DFT results

| Crystal | Space group | Case | Theory | Remark | ΔE for the lowest-energy site swap of two unlike atoms [eV] |
|---|---|---|---|---|---|
| Fe₄Ni₅ | I4/mmm | - | DFT (r2SCAN) | - | 0.01 |
| CaFeSi | P4/nmm | - | DFT (r2SCAN) | - | 2.88 |
| AgAl₂ | Fm3̄m | - | DFT (r2SCAN) | - | 0.76 |
| MgCd | Pmma | - | DFT (r2SCAN) | - | 0.35 |
| TiCuAl | Imma | elements: metals | DFT (PBEsol) | - | 0.17 |
| Ba₂ZnAs₂ | Ibam | - | r²SCAN+rVV10 | another defect is cheaper | 3.48 |
| Cu₂HgSnTe₃S | Cm | - | DFT (r2SCAN) | - | 0.14 |
| Ru₃Si | P4/mmm | - | DFT (r2SCAN) | - | 1.76 |